First-principles data

Crystal	Symmetry	Case	Method	Remark	Result
the reaction SiH3N(CH3)2* → N(CH3)2* + SiH3* on Si-terminated tetragonal MoSi2(112) precovered with 5.6 I per nm²	-	1.24 nm² cell	optB88-vdW//rev-vdW-DF2	the same calculation in rev-vdW-DF2 missed its lab check on clean surfaces' barriers; the surface itself rearranges; the layer rearranges into a higher form than its reference, and a lower one may exist; the search may have missed a lower arrangement of the layer	forward activation barrier from the adsorbed reactant 1.38 eV; transition-state energy relative to the gas-phase reactant 0.98 eV; coverage-induced shift of the transition-state energy from its clean-surface value, both relative to the gas phase 1.81 eV
AlH(CH$_{3}$) at the Al-terminated (100) surface of RuAl precovered by 2.5 acac per nm²	-	1.61 nm² cell, acac: acetylacetonate	r²SCAN+rVV10//rev-vdW-DF2	the same calculation in rev-vdW-DF2 missed its lab check on clean surfaces; the clean surface's cell may differ in width	change in adsorption energy relative to the clean surface (positive = weaker binding) -1.11 eV
Ru(0001) fully covered with fcc-site H	-	surface Ru atom (bonded to 3 H and 9 Ru, and to Al of the adsorbate; 0.1 Å above the adsorbate-free surface's top heavy atom; one of 2 alike) beside intact adsorbed AlHMe2, coverage 0.99 per nm²	r²SCAN on r²SCAN+rVV10 geometries	a bond of the surface opens	initial-state Bader charge of Ru (no core hole) -0.09 e; q$_{Bader}$(Ru) with the core hole (hole charge included) -0.37 e; range of initial-state Ru 3d5/2 core-level shifts among like atoms (max − min) 0.21 eV
F diffusion along the Σ11 (113)[1-10] symmetric tilt grain boundary in fcc Rh	-	-	GGA-PBEsol	the same calculation in r2SCAN missed its lab check	E$_{m}$ of the F–vacancy complex on Rh sites, ∥ [1$\bar{1}$0] 1.46 eV; E$_{m}$ of the F–vacancy complex on Rh sites, ∥ [33$\bar{2}$] 2.02 eV; interstitial F migration energy along [1$\bar{1}$0] 0.27 eV; interstitial F migration energy along [33$\bar{2}$] 0.94 eV
monoclinic HfO$_{2}$	-	Ti$_{Hf}$–Sc$_{Hf}$, charge 0, spin 1/2, about C1 symmetry, nucleus: Hf with 7 O at 2.03 to 2.22 Å, 2.15 Å from the atom with the most spin	HSE	a lower, rearranged state exists; the isotropic part lacks core polarization	Hf-177 isotropic HFCC -18.0 MHz; ¹⁷⁷Hf anisotropic hyperfine parameter b (A∥ = a + 2b) -0.69 MHz
amorphous 1:1:2 indium-gallium-zinc oxide	-	O atom (of a hydroxyl; neighbours Zn at 1.90 Å (which has 4 O), Zn at 2.06 Å (4 O), In at 2.32 Å (6 O); H at 1.008 Å; 1.01 Å from the defect) at interstitial H (charge +1; as a hydroxyl; nearest metals Zn at 2.4 Å, Zn at 2.6 Å, Zn at 2.8 Å, Ga at 2.9 Å and In at 3.0 Å)	r²SCAN ΔSCF	a learned potential made the glass; includes a lasting rearrangement of the glass; without the cell's charged background, about 0.2 eV higher per unit of positive charge	ΔE$_{B}$(O 1s) with respect to the pristine-film O average 1.50 eV
SiC	P6$_{3}$mc, no. 186	In_Si at the Si core of the basal-plane 90° Shockley partial dislocation, 4H polytype, Burgers vector 1/3⟨1-100⟩, line along ⟨11-20⟩, glide plane (0001), core structure: glide set, with the double-period reconstruction, one defect per 12.3 Å of line	dielectric-dependent r²SCAN hybrid on r²SCAN geometries	the same calculation in r2SCAN missed its lab check in Si	defect–dislocation interaction energy at defect charge q = -1, with attraction counted as positive 1.25 eV
α-cristobalite SiO$_{2}$(101) at 4.9 OCH$_{3}$/nm²	-	etch step (*O)3Si(OCH3) + HCl(g) → (*O)3SiCl + CH3OH(g) (HCl replacing OCH3), 1.63 nm² cell	RPBE//r²SCAN+rVV10	r2SCAN+rVV10 missed its lab check on barriers	E$_{a}$ (from the adsorbed state) 1.63 eV; TS energy relative to isolated reactants 1.70 eV; reverse barrier from the adsorbed products 1.39 eV; overall E$_{a}$ (max. rise from any state to a later one, incl. desorption) 1.70 eV
solid InF$_{3}$	R-3c	etch reaction InF3(s) + DME(g) → InF3(DME)(g) (DME = 1,2-dimethoxyethane)	r²SCAN+rVV10	-	overall energy of reaction per atom etched 1.87 eV
formation of CH$_{3}$CH(CH$_{3}$)O* and SiI* from SiIOCH(CH$_{3}$)$_{2}$* on (021)-oriented C49-TiSi$_{2}$ with silicon termination (axis convention a < c < b)	-	-	harmonic transition-state theory on rev-vdW-DF2	this method missed its lab check on barriers	log10 k$_{fwd}$ (s⁻¹) at 200 °C 8.6; log10 k$_{fwd}$ (s⁻¹) at 300 °C 9.3; log10 k$_{fwd}$ (s⁻¹) at 400 °C 9.7; log10 of the reverse reaction rate per site in s⁻¹ at unit coverages and 300 °C 3.1
a-InGaO (In:Ga = 2:1)	-	13 O atoms (those within 4 Å of the defect) at an O vacancy (charge 0; the missing O was bonded to 2 In and 1 Ga; nearest metals Ga at 1.5 Å, In at 1.9 Å, In at 2.4 Å, In at 3.2 Å and Ga at 3.3 Å)	r²SCAN	not checked against measurements; a learned potential made the glass	mean initial-state ΔE$_{B}$(O 1s) relative to the same atoms with no defect 0.03 eV
HF/H$_{3}$O⁺ etching step that cleaves the Ge-H bond of GeH$_{3}$-H in aqueous solution	-	3 further explicit waters, etchant at 1 mol/L, its parts already together, direct path with no adduct	DLPNO-CCSD(T)/CBS//B3LYP-D4 plus ωB97M-V/SMD solvation	this method missed its lab check; the change with temperature is unreliable; ωB97M-V's barriers for Ge and SiGe are far above those from measured etch rates	per-bond log10 TST rate (rate in s⁻¹) for 1 M preassociated etchant at T = 80 °C -10.1
α-Ga$_{2}$O$_{3}$	-	Be$_{Ga}$	HSE	the carriers may be the host's own; a charge may not be stable; the host's gap may be too narrow; not checked against measurements	(3+/+) defect level above the top of the valence band 0.79 eV; (3+/+) defect level below the bottom of the conduction band 3.85 eV
a-InZnO (In:Zn = 5:1)	-	O atom (bonded to 3 In; to 4 In without the defect; 3.40 Å from the defect) at interstitial H (charge -1; as a hydroxyl; nearest metals In at 2.5 Å, In at 2.5 Å, In at 2.6 Å, In at 2.9 Å and In at 2.9 Å)	r²SCAN	such values missed their lab check; a learned potential made the glass; the structure isn't a minimum in HSE06; it may ionize in a larger cell; metals trap two of the electrons, and in HSE06 such forms are almost never as stable as charge +1; includes a lasting rearrangement of the glass	NQCC C_Q for ¹⁷O 4.24 MHz; EFG asymmetry parameter η 0.49
[Sn(SO$_{4}$)(OH)$_{2}$(H$_{2}$O)$_{3}$](aq) + HSO$_{4}$⁻(aq) + H⁺(aq) ⇌ [Sn(HSO$_{4}$)(SO$_{4}$)(OH)(H$_{2}$O)$_{3}$](aq) + H$_{2}$O	-	ligand, in any protonation state: sulfate	ωB97M-V/C-PCM//B3LYP-D4 with no outer waters and a literature proton hydration energy	not checked against measurements, and ωB97M-V/SMD's mean absolute error on binding constants is 9.3 log units	base-10 logarithm of the equilibrium constant at 25 °C -4.6
aqueous-phase rupture of the Sn–N linkage in Sn(OH)$_{3}$-NHSn(OH)$_{3}$, a molecular model of surface-oxidised tin nitride, by HF together with H$_{3}$O⁺	-	3 further explicit waters, etchant at 1 mol/L, its parts already together, a path on which the metal first binds the new group	LC-ωPBE-D3(BJ)/SMD//B3LYP-D4	this method missed its lab check; the change with temperature is unreliable; the metal has fewer neighbors than in many solids, so may react far more easily than its film; the metal may hold too few waters; ωB97M-V's barriers on metals are below measured ones; forms with a further bridge, which can be much lower, were left out	per-bond log10 TST rate (rate in s⁻¹) for 1 M preassociated etchant at T = 80 °C 0.4